Simulation summary

C3Ta2V [C2/m, #12], Pb on the Ta site, 1 in 10
functional: GGA-PBEsol
substitution energy: 8.2 eV